First-principles data

When Ni2CuIO6 (space group R3) is calculated with DFT (r2SCAN), the net spin moment is 0.41 Bohr magnetons per atom.
When Mn2GeI6 (space group C2/m) is calculated with hybrid DFT (HSE06), the net spin moment is 1.11 Bohr magnetons per atom.